Calculated properties

Formula	System	Theory	Remark	Result
polar orthorhombic (Pca21) HfO₂ with S on 3.12% of the anion sites	Hf₃₂O₆₂S₂ periodic cell, no epitaxial constraint, relaxed lattice	DFT-r2SCAN	-	average clamped static dielectric constant 22.7; εa at fixed strain (static, long axis) 20.4; ε22^S (static) 24.2; static relative permittivity εr along the polar c-axis at constant strain 23.4
cation-codoped polar orthorhombic ZrO₂ containing Sc (12.5% of cation sites) and Mo (6.25% of cation sites)	zero pressure, one Zr₂₆Sc₄Mo₂O₆₄ SQS	DFT-PBEsol	-	average clamped static dielectric constant 28.0; εa at fixed strain (static, long axis) 22.8; ε22^S (static) 30.6; static relative permittivity εr along the polar c-axis at constant strain 30.6
t-phase HfO₂ (P42/nmc) with 12.5% Ho (cation-site basis) and 3.12% compensating O vacancies (O-site basis)	zero pressure, one Hf₂₈Ho₄O₆₂ SQS	DFT-r2SCAN	the same calculation in r2SCAN+rVV10 missed its lab check; the tetragonal cell is distorted, and is tetragonal only on average; the cell is held, and may deform if free	average clamped static dielectric constant 35.3; lowest principal low-frequency permittivity at constant strain, electronic plus ionic 30.0; ε2^S (static, ε1^S ≤ ε2^S ≤ ε3^S, principal values) 31.8; highest principal component of the static clamped-strain permittivity 44.3
t-phase Hf₀.₅Zr₀.₅O₂ (P42/nmc) with 6.25% Ba (cation-site basis) and 3.12% compensating O vacancies (O-site basis)	film constrained in plane to the (111) net of the polar phase, biaxially strained by 0%, own lowest-energy orientation, alloy modeled by one Hf₁₅Zr₁₅Ba₂O₆₂ SQS	DFT (LDA)	the same calculation in r2SCAN+rVV10 missed its lab check; the tetragonal cell is distorted, and is tetragonal only on average	average clamped static dielectric constant 28.1; out-of-plane static dielectric constant (constant strain, fourfold axis ~55° from the surface normal) 28.1; lowest principal low-frequency permittivity at constant strain, electronic plus ionic 24.8; ε2^S (static, ε1^S ≤ ε2^S ≤ ε3^S, principal values) 28.0; highest principal component of the static clamped-strain permittivity 31.5
Ca/W co-doped tetragonal Hf₀.₅Zr₀.₅O₂ (P42/nmc) with 3.12% Ca and 3.12% W on the cation sites	zero pressure, one Hf₁₅Zr₁₅CaWO₆₄ SQS	DFT-PBEsol	the same calculation in r2SCAN+rVV10 missed its lab check; linear only in small fields	average clamped static dielectric constant 53.5; lowest principal low-frequency permittivity at constant strain, electronic plus ionic 21.4; ε2^S (static, ε1^S ≤ ε2^S ≤ ε3^S, principal values) 59.6; highest principal component of the static clamped-strain permittivity 79.4
polar orthorhombic (Pca21) Hf0.25Zr0.75O2 with Mg on 6.25% of the cation sites and compensating vacancies on 3.12% of the O sites	stress-free, one quasi-random Zr23Hf7Mg2O62 cell	DFT-r2SCAN	-	average clamped static dielectric constant 24.8; εa at fixed strain (static, long axis) 20.8; ε22^S (static) 25.6; static relative permittivity εr along the polar c-axis at constant strain 28.1
Ruddlesden-Popper phase Sr₅Ti₄O₁₃ with 1 K-for-Sr and 1 Ta-for-Ti substitutions per 2 formula units	lowest-energy ordering found, zero-stress cell, space group C2, in-plane axes of the ideal RP cell labeled a ≤ b, single domain at 0 K under fixed strain	r²SCAN+rVV10 with PBEsol's Born charges and ε∞	this method missed its lab check; the cell is polar, so this may be a frozen ferroelectric's response	mean zero-frequency dielectric permittivity ε(0) 118; εs along a 160; static relative permittivity along the b axis 164; εc(0) 28.8
Sr/Nb co-doped tetragonal ZrO₂ (P42/nmc) with 6.25% Sr and 12.5% Nb on the cation sites	zero pressure, one Zr₂₆Nb₄Sr₂O₆₄ SQS	DFT-r2SCAN	the same calculation in r2SCAN+rVV10 missed its lab check; the tetragonal cell is distorted, and is tetragonal only on average; linear only in small fields	average clamped static dielectric constant 37.7; lowest principal low-frequency permittivity at constant strain, electronic plus ionic 19.6; ε2^S (static, ε1^S ≤ ε2^S ≤ ε3^S, principal values) 41.9; highest principal component of the static clamped-strain permittivity 51.7
rutile TiO₂ with 1 Y_Ti and 1 Li_i per 16-f.u. cell	lowest-energy arrangement identified, unstressed, P1, a ≤ b in the ideal rutile setting, single-domain constant-strain response at 0 K	DFT (LDA)	the same calculation in r2SCAN+rVV10 missed its lab check; the rutile cell can't hold a distortion that may lower it; undoped rutile TiO2 comes out much too soft	mean zero-frequency dielectric permittivity ε(0) 160; εs along a 133; static relative permittivity along the b axis 147; εc(0) 201
Al,Y-codoped polar orthorhombic (Pca2_1) HfO₂ with Al on 3.12% and Y on 3.12% of the cation sites and compensating vacancies on 1.56% of the O sites	zero pressure, one Hf₃₀AlYO₆₃ SQS	r²SCAN+rVV10	-	average clamped static dielectric constant 21.0; εa at fixed strain (static, long axis) 18.2; ε22^S (static) 22.6; static relative permittivity εr along the polar c-axis at constant strain 22.2
perovskite BaTiO₃ with 3 Ba replaced by La and 3 Ti by Al in a supercell of 8 formula units	single special quasi-random structure, zero-stress relaxed, space group Cm (No. 8), pseudocubic axes with a ≤ b ≤ c, monodomain, 0 K, constant-strain conditions	DFT (LDA)	the same calculation in r2SCAN+rVV10 missed its lab check; functionals disagree over twofold along one direction; the cell is polar, so this may be a frozen ferroelectric's response	mean zero-frequency dielectric permittivity ε(0) 110; εs along a 52.9; static relative permittivity along the b axis 138; εc(0) 138
a (110) superlattice of perovskite SrTiO3 and SrZrO3	1 and 3 cation planes in turn, stress-free, space group P21, pseudocubic axes a ≤ b, single domain at 0 K and fixed strain	DFT (LDA)	not checked against measurements; the cell is polar, so this may be a frozen ferroelectric's response; omits the quantum motion that keeps real SrTiO3 non-polar	mean zero-frequency dielectric permittivity ε(0) 37.3; out-of-plane static dielectric constant 43.0; εs along a 39.9; static relative permittivity along the b axis 41.0; εc(0) 30.9
monoclinic HfO₂ (P21/c) alloyed with Y and V at 6.25% and 6.25% of the metal sites, respectively	zero pressure, one Hf₂₈Y₂V₂O₆₄ SQS	DFT-PBEsol	-	average clamped static dielectric constant 21.2; lowest principal low-frequency permittivity at constant strain, electronic plus ionic 16.1; ε2^S (static, ε1^S ≤ ε2^S ≤ ε3^S, principal values) 22.6; highest principal component of the static clamped-strain permittivity 24.9
monoclinic (P21/c) Hf0.25Zr0.75O2 with La on 6.25% of the cation sites and compensating vacancies on 1.56% of the O sites	stress-free, one quasi-random Zr23Hf7La2O63 cell	DFT-PBEsol	-	average clamped static dielectric constant 20.9; lowest principal low-frequency permittivity at constant strain, electronic plus ionic 17.3; ε2^S (static, ε1^S ≤ ε2^S ≤ ε3^S, principal values) 21.9; highest principal component of the static clamped-strain permittivity 23.4
polar orthorhombic (Pca21) Hf0.75Zr0.25O2 with Ge on 3.12% of the cation sites	stress-free, one quasi-random Hf23Zr8GeO64 cell	DFT (LDA)	-	average clamped static dielectric constant 22.2; εa at fixed strain (static, long axis) 19.4; ε22^S (static) 24.5; static relative permittivity εr along the polar c-axis at constant strain 22.7
KNbO₃ (perovskite)	(111) film, in-plane biaxial strain of 0%, s.g. Cm, pseudocubic lattice vectors a ≤ b ≤ c, one domain, T = 0 K, at fixed strain	DFT-PBEsol	the same calculation in r2SCAN+rVV10 missed its lab check; functionals give different space groups; the cell is polar, so this may be a frozen ferroelectric's response	mean zero-frequency dielectric permittivity ε(0) 46.4; static relative permittivity along the film normal 52.4; εs along a 54.2; static relative permittivity along the b axis 42.5; εc(0) 42.5
Sr/W co-doped tetragonal Hf₀.₅Zr₀.₅O₂ (P42/nmc) with 6.25% Sr and 6.25% W on the cation sites	zero pressure, one Hf₁₄Zr₁₄Sr₂W₂O₆₄ SQS	DFT-PBEsol	the same calculation in r2SCAN+rVV10 missed its lab check; the tetragonal cell is distorted, and is tetragonal only on average; functionals disagree widely	average clamped static dielectric constant 42.4; lowest principal low-frequency permittivity at constant strain, electronic plus ionic 23.9; ε2^S (static, ε1^S ≤ ε2^S ≤ ε3^S, principal values) 46.2; highest principal component of the static clamped-strain permittivity 57.1
perovskite SrZrO₃ with 2 Zr replaced by Sn in a supercell of 8 formula units	single-domain crystal at 0 K modeled by one zero-stress SQS, strain held fixed, space group P21/m, pseudocubic lattice constants a ≤ b ≤ c	r²SCAN+rVV10 with PBEsol's Born charges and ε∞	this method missed its lab check	mean zero-frequency dielectric permittivity ε(0) 27.8; εs along a 30.1; static relative permittivity along the b axis 26.5; εc(0) 26.6
rock-salt MgO with 2 B for Mg and 2 N for O in 16 formula units	lowest arrangement found, stress-free, space group Cc, pseudocubic axes a ≤ b ≤ c, single domain at 0 K and fixed strain	DFT-PBEsol	the same calculation in r2SCAN+rVV10 missed its lab check; the rock-salt cell is probably only metastable; r2SCAN+rVV10 misses the rise in permittivity seen in real (Be,Mg)O films	mean zero-frequency dielectric permittivity ε(0) 10.4; εs along a 9.56; static relative permittivity along the b axis 10.6; εc(0) 11.1
perovskite BaTiO₃ with 4 Ba replaced by La and 4 Ti by Ga in a supercell of 8 formula units	one SQS, stress-free, space group Cc, pseudocubic axes a ≤ b ≤ c, single domain at 0 K and fixed strain	DFT (LDA)	the same calculation in r2SCAN+rVV10 missed its lab check	mean zero-frequency dielectric permittivity ε(0) 63.0; εs along a 63.0; static relative permittivity along the b axis 63.0; εc(0) 62.9
Mg/Ta co-doped tetragonal Hf₀.₅Zr₀.₅O₂ (P42/nmc) with 6.25% Mg and 12.5% Ta on the cation sites	zero pressure, one Hf₁₃Zr₁₃Ta₄Mg₂O₆₄ SQS	r²SCAN+rVV10	this method missed its lab check; the tetragonal cell is distorted, and is tetragonal only on average	average clamped static dielectric constant 44.4; lowest principal low-frequency permittivity at constant strain, electronic plus ionic 19.2; ε2^S (static, ε1^S ≤ ε2^S ≤ ε3^S, principal values) 47.3; highest principal component of the static clamped-strain permittivity 66.8
Y,F-codoped monoclinic Hf₀.₅Zr₀.₅O₂ (P21/c) with Y on 12.5% of cation sites and F on 6.25% of anion sites	zero pressure, one Hf₁₄Zr₁₄Y₄O₆₀F₄ SQS	DFT (LDA)	-	average clamped static dielectric constant 17.4; lowest principal low-frequency permittivity at constant strain, electronic plus ionic 14.8; ε2^S (static, ε1^S ≤ ε2^S ≤ ε3^S, principal values) 18.2; highest principal component of the static clamped-strain permittivity 19.3
polar orthorhombic (Pca21) ZrO2 with S on 1.56% of the anion sites	stress-free, Zr32O63S cell	r²SCAN+rVV10	-	average clamped static dielectric constant 25.5; εa at fixed strain (static, long axis) 22.0; ε22^S (static) 27.4; static relative permittivity εr along the polar c-axis at constant strain 27.0
monoclinic P21/c Hf₀.₅Zr₀.₅O₂ with 6.25% cation-site Sr doping and 3.12% of O sites vacant for charge compensation	film constrained in plane to the (001) net of the polar phase, biaxially strained by +2%, own lowest-energy orientation, alloy modeled by one Hf₁₅Zr₁₅Sr₂O₆₂ SQS	DFT-r2SCAN	not checked against measurements	average clamped static dielectric constant 19.1; εzz(0) at fixed strain, z along the film normal, long and twofold axes perpendicular to z 21.1; average high-frequency dielectric constant ε∞ 4.57; lowest principal low-frequency permittivity at constant strain, electronic plus ionic 16.3; ε2^S (static, ε1^S ≤ ε2^S ≤ ε3^S, principal values) 19.6; highest principal component of the static clamped-strain permittivity 21.2
Sr-doped monoclinic ZrO₂ (P21/c) with 3.12% of cation sites doped, charge-compensating O vacancies on 1.56% of O sites and uncompensated O vacancies on a further 3.12%	zero pressure, one Zr₃₁SrO₆₁ SQS	DFT-PBEsol	not checked against measurements	average clamped static dielectric constant 21.7; average high-frequency dielectric constant ε∞ 6.19; lowest principal low-frequency permittivity at constant strain, electronic plus ionic 17.7; ε2^S (static, ε1^S ≤ ε2^S ≤ ε3^S, principal values) 22.2; highest principal component of the static clamped-strain permittivity 25.1
Ca-alloyed RP Sr₅Ti₄O₁₃ (2 Sr → Ca per 2 f.u.)	lowest arrangement found, stress-free, space group Cc, the ideal Ruddlesden-Popper cell's axes a ≤ b, single domain at 0 K and fixed strain	r²SCAN+rVV10 with PBEsol's Born charges and ε∞	this method missed its lab check; functionals disagree over twofold along one direction; the cell is polar, so this may be a frozen ferroelectric's response	mean zero-frequency dielectric permittivity ε(0) 192; εs along a 264; static relative permittivity along the b axis 264; εc(0) 49.0
perovskite BaTiO₃ with 2 Ba replaced by Y and 2 Ti by Al in a supercell of 8 formula units	single special quasi-random structure, zero-stress relaxed, space group Cm (No. 8), pseudocubic axes with a ≤ b ≤ c, monodomain, 0 K, constant-strain conditions	DFT (LDA)	the same calculation in r2SCAN+rVV10 missed its lab check; the cell is polar, so this may be a frozen ferroelectric's response	mean zero-frequency dielectric permittivity ε(0) 78.4; εs along a 96.4; static relative permittivity along the b axis 96.4; εc(0) 42.5
monoclinic P21/c Hf₀.₂₅Zr₀.₇₅O₂ with 12.5% cation-site La doping and 3.12% of O sites vacant for charge compensation	zero pressure, one Zr₂₁Hf₇La₄O₆₂ SQS	r²SCAN+rVV10	-	average clamped static dielectric constant 20.3; lowest principal low-frequency permittivity at constant strain, electronic plus ionic 17.5; ε2^S (static, ε1^S ≤ ε2^S ≤ ε3^S, principal values) 20.9; highest principal component of the static clamped-strain permittivity 22.5
perovskite SrZrO3 with 1 Mg for Sr in 8 formula units	stress-free, space group Pm, pseudocubic axes a ≤ b ≤ c, single domain at 0 K and fixed strain	r²SCAN+rVV10 with PBEsol's Born charges and ε∞	this method missed its lab check; the cell is polar, so this may be a frozen ferroelectric's response	mean zero-frequency dielectric permittivity ε(0) 30.5; εs along a 30.9; static relative permittivity along the b axis 31.1; εc(0) 29.6
perovskite SrTiO₃ with 2 Sr replaced by Ba and 2 Ti by Zr in a supercell of 8 formula units	one SQS, stress-free, space group Cc, pseudocubic axes a ≤ b ≤ c, single domain at 0 K and fixed strain	DFT-PBEsol	the same calculation in r2SCAN+rVV10 missed its lab check; the cell is polar, so this may be a frozen ferroelectric's response; omits the quantum motion that keeps real SrTiO3 non-polar	mean zero-frequency dielectric permittivity ε(0) 67.6; εs along a 79.7; static relative permittivity along the b axis 79.7; εc(0) 43.5
t-phase Hf₀.₅Zr₀.₅O₂ (P42/nmc) with 6.25% Ag (cation-site basis) and 4.69% compensating O vacancies (O-site basis)	zero pressure, one Hf₁₅Zr₁₅Ag₂O₆₁ SQS	DFT-HSE06	the same calculation in r2SCAN+rVV10 missed its lab check; the tetragonal cell is distorted, and is tetragonal only on average	average clamped static dielectric constant 26.9; lowest principal low-frequency permittivity at constant strain, electronic plus ionic 23.9; ε2^S (static, ε1^S ≤ ε2^S ≤ ε3^S, principal values) 25.8; highest principal component of the static clamped-strain permittivity 31.0
perovskite BaZrO₃ with 6 Zr replaced by Hf in a supercell of 8 formula units	single-domain crystal at 0 K modeled by one zero-stress SQS, strain held fixed, space group P4/mmm, pseudocubic lattice constants a ≤ b ≤ c	r²SCAN+rVV10 with PBEsol's Born charges and ε∞	this method missed its lab check	mean zero-frequency dielectric permittivity ε(0) 37.8; εs along a 37.8; static relative permittivity along the b axis 37.8; εc(0) 37.9